Calculated properties

According to DFT-LDA, TiZr2Si3O12 [P2] has a volume per atom of 15.1 Å³/atom.
According to DFT (PBEsol), NiPtFe2 [Pmmm] has a volume per atom of 12.1 Å³/atom.
According to MEAM (force field), NiCoFe2 [I4/mmm] (remark: doubtful: it relaxed to a cell whose proportions differ from the given one's by over 8%) has a volume per atom of 11.5 Å³/atom.
According to DFT (PBE), HfZrPb2O6 [P4mm] has a volume per atom of 14.7 Å³/atom.